Formula; Symmetry; Case; Theory; Remark; Result
zirconium boride; P6/mmm; Nb diffusion by exchange with a vacancy, replacing zirconium, with a zirconium-site vacancy as its partner; optB86b-vdW on r²SCAN geometries; "the same calculation in r2SCAN missed its lab check; may not be converged with the cell's size"; diffusion activation energy at constant vacancy concentration 6.31 eV
Pd; Fm-3m; He migration by the interstitial mechanism; r²SCAN + harmonic transition-state theory; "not checked against measurements; run without spin, though r2SCAN would give the crystal moments; rough, as the barrier is comparable to kT; most of the impurity would be trapped at vacancies, so a measured diffusivity would be lower"; "common logarithm of the diffusion constant in m² s⁻¹ at 100 °C -8.0; common logarithm of the diffusion constant in m² s⁻¹ at 400 °C -8.0; common logarithm of the diffusion constant in m² s⁻¹ at 800 °C -8.0; Arrhenius activation energy E_a of diffusion at 400 °C -0.01 eV; log₁₀ of the diffusivity prefactor in m²/s at 400 °C -8.0"
a free-standing (211) film of 5 cation layers cut from antipolar orthorhombic (Pbca) HfO2; -; indexed on a 10.0 × 5.2 × 5.0 Å cell, with 4 × (O replaced by 2 F) on each face per 89 Å² cell; r²SCAN+rVV10; "not checked against measurements; the k-mesh can miss a band edge"; electron affinity from the bulk CBM, averaged over both surfaces 3.50 eV
β-Si3N4(0001) with 6.0 NH2 and 6.0 NH per nm²; -; "etch step (*N)2SiF2 + HCl(g) + H2O(g) → (*N)SiClF2 + *NH + H2O(g) (HCl breaking the Si-N back bond, with H2O as the proton's relay; once the site has reacted with 1 HF; the site also has a dative bond to *NH2), 1.50 nm² cell"; r²SCAN+rVV10; "not checked against measurements; a lower adsorbed state, with the proton already passed, may exist"; total adsorption energy of the two co-adsorbed reactants (negative for exothermic adsorption) -1.09 eV
CHNH2 adsorbate on the Al/Ru-terminated RuAl(110) facet; -; -; RPBE//rev-vdW-DF2; the same calculation in rev-vdW-DF2 missed its lab check; energy of formation from CH4(g), NH3(g) and H2(g) 1.49 eV
rhombohedral dibismuth tritelluride; -; Mn_Bi; HSE06; this charge state isn't settled; "shortest Mn–Te bond length, q = -1 2.91 Å; manganese displacement from the lattice site in the -1 charge state 0.12 Å"
Al(C2H5)2Cl* → Al(C2H5)Cl* + C2H5* on the Al/Cu-terminated η2-CuAl(001) surface, indexed with b < c < a; -; -; harmonic transition-state theory on rev-vdW-DF2; "this method missed its lab check on barriers; no saddle was found on the path"; "log10 k_fwd (s⁻¹) at 200 °C 12.1; log10 k_fwd (s⁻¹) at 300 °C 12.5; log10 k_fwd (s⁻¹) at 400 °C 12.7; log10 of the backward rate constant in site⁻¹ s⁻¹ at 300 °C and unit coverages 10.1; common logarithm of the reaction probability per molecule striking the surface from the gas at 300 °C 0.0"
clean (010)-oriented NiSi surface (Pnma convention, b shorter than a and c); -; "O atom (bonded to C; one of 2 alike) of intact adsorbed CoCp(CO)2, θ = 0.89 nm⁻²"; r²SCAN+rVV10; "the thin slab distorts; the surface is metastable, as it has a lower form; partly dissociated, with a bond stretched by over 18%"; z coordinate relative to the highest non-hydrogen atom of the slab without adsorbate 3.0 Å
In-Ga-Zn oxide (amorphous, 2:1:1 metal atomic ratio); -; "O atom (bonded to 3 In and 1 Ga; 3.77 Å from the defect) at an O vacancy holding two H (charge 0; as two H on metals; the missing O was bonded to 3 In; nearest metals In at 1.9 Å, In at 2.1 Å, In at 2.3 Å, In at 3.1 Å and Ga at 3.4 Å)"; HSE06 on r²SCAN geometries; "such values missed their lab check; a learned potential made the glass"; C_Q (e²qQ/h) of ¹⁷O 1.72 MHz
monoclinic ZrO2; P21/c; Hf on Zr's site next to interstitial O, charge -2, atom: O with 3 Zr at 2.09 to 2.19 Å and 5 O at 2.36 to 2.62 Å, part of the defect; HSE06 ΔSCF on r²SCAN geometries; such values missed their lab check; O 1s XPS chemical shift vs. the mean of all oxygen sites in the defect-free crystal -1.39 eV
clean (111) surface of Al; -; "reaction Et* → CH2=CH2* + H* (ligand's decomposition on a metal; following C2H6 → Et* + H), 1.10 nm² supercell"; r²SCAN+rVV10; -; "TS bond length of the C–H bond that is cleaved 1.89 Å; lower bound on the imaginary frequency of the transition state 407 1/cm"
amorphous In-Ga-Zn oxide (In:Ga:Zn = 2:1:2); -; O atom (bonded to 1 In and 3 Zn at 1.98 to 2.46 Å), defect-free, quenched sample 7; r2SCAN; "such values missed their lab check; a learned potential made the glass"; "C_Q (e²qQ/h) of ¹⁷O 4.11 MHz; asymmetry parameter of the nuclear quadrupole interaction 0.27"
niobium(III) nitride; Fm-3m; shear plane (110), shear direction [1-10], isotropic tension held at 2 GPa, remaining stresses relaxed, with the hydrostatically expanded crystal as the stress and strain reference; r2SCAN; in r2SCAN the structure is unstable, or nearly so, even before it's strained; "minimum Nb–N distance at maximum stress among atoms that are neighbors in the unstrained crystal 2.1 Å; maximum Nb–N bond length at peak stress (bonds as defined in the unstrained crystal) 2.47 Å"
amorphous InGaZnO4 quenched at 3 K/ps; -; "Zn atom (bonded to 4 O; 3.04 Å from the defect) at interstitial H (charge +1; as a hydroxyl; nearest metals Ga at 2.4 Å, Zn at 2.5 Å, In at 2.9 Å, Zn at 3.0 Å and Ga at 3.3 Å)"; LAK on r²SCAN geometries; "such values missed their lab check; a learned potential made the glass"; C_Q (e²qQ/h) of ⁶⁷Zn -16.3 MHz
bare α-quartz SiO2(0001), dangling bonds closed as Si–O–Si bridges; -; "etch step (*O)2SiF2 + HF(g) + NH3(g) → (*O)SiF3 + *OH + NH3(g) (HF breaking the Si-O back bond, with NH3 as the proton's relay; once the site has reacted with 2 HF), cell area 1.44 nm²"; r²SCAN+rVV10; -; "zero-point contribution to the pre-reaction co-adsorption energy of the two molecules 0.16 eV; change in zero-point energy from isolated reactants to isolated products 0.09 eV"
CHOH adsorbed on Mo(321) with a precoverage of 1.2 C6H6 nm⁻²; -; supercell area of 1.67 nm²; rev-vdW-DF2; this method missed its lab check on clean surfaces; energy of formation from CH4(g), H2O(g) and H2(g) 0.96 eV